Calculated properties

Within PBEsol+DMFT at 600 K, paramagnetic, CrP₂O₆ (C2) (double counting: following, kelvin: 600) is found to have a max. long-lived local moment mz (DMFT, PM phase) of 3.9 μB and a largest unscreened (instantaneous) local moment along one axis within DMFT of 3.97 μB.
BeCrCl₄ (I4/mcm) (double counting: following, kelvin: 600) was studied in PBEsol+DMFT at 600 K, paramagnetic, where its max. long-lived local moment mz (DMFT, PM phase) equals 4.0 μB and its largest unscreened (instantaneous) local moment along one axis within DMFT equals 4.04 μB.
CaFe₃O₅ (Cmcm) (double counting: following, kelvin: 600) was studied in PBEsol+DMFT at 600 K, paramagnetic, where its max. long-lived local moment mz (DMFT, PM phase) equals 4.7 μB and its largest unscreened (instantaneous) local moment along one axis within DMFT equals 4.76 μB.
Within PBEsol+DMFT at 600 K, paramagnetic, K₂TcCl₆ (potassium hexachlorotechnetate) (Fm3̄m) (double counting: following, kelvin: 600) is found to have a max. long-lived local moment mz (DMFT, PM phase) of 2.7 μB and a largest unscreened (instantaneous) local moment along one axis within DMFT of 2.98 μB.
Within PBEsol+DMFT at 600 K with a fixed double counting, paramagnetic, MgFeInS₄ (Imma) (double counting: fixed, kelvin: 600) is found to have a max. long-lived local moment mz (DMFT, PM phase) of 3.4 μB and a largest unscreened (instantaneous) local moment along one axis within DMFT of 3.53 μB.
Within PBEsol+DMFT at 1200 K with a fixed double counting, paramagnetic, NaFe₂O₄ (P2/m) (double counting: fixed, kelvin: 1200) is found to have a max. long-lived local moment mz (DMFT, PM phase) of 4.0 μB and a largest unscreened (instantaneous) local moment along one axis within DMFT of 4.06 μB.
MnNbO₃ (Im3̄) (double counting: following, kelvin: 600) was studied in PBEsol+DMFT at 600 K, paramagnetic, where its max. long-lived local moment mz (DMFT, PM phase) equals 4.9 μB and its largest unscreened (instantaneous) local moment along one axis within DMFT equals 4.94 μB.
NaFeS₂ (I4̄2d) (double counting: fixed, kelvin: 600) was studied in PBEsol+DMFT at 600 K with a fixed double counting, paramagnetic, where its max. long-lived local moment mz (DMFT, PM phase) equals 2.8 μB and its largest unscreened (instantaneous) local moment along one axis within DMFT equals 3.01 μB.
Within PBEsol+DMFT at 600 K, paramagnetic, CaCuO2 (Cmcm) (double counting: following, kelvin: 600) is found to have a max. long-lived local moment mz (DMFT, PM phase) of 0.8 μB and a largest unscreened (instantaneous) local moment along one axis within DMFT of 0.93 μB.
Li₂MnCl₄ (Imma) (double counting: following, kelvin: 600) was studied in PBEsol+DMFT at 600 K, paramagnetic, where its max. long-lived local moment mz (DMFT, PM phase) equals 4.9 μB.